DFT results

SrO2, thin film exposing the (100) face, approximately 10 Å thick
functional: optB86b-vdW
electron affinity: 1.99 eV

HoVO4 [I41/amd], (110) surface, 5.0 Å film
functional: r2SCAN
electron affinity: 5.08 eV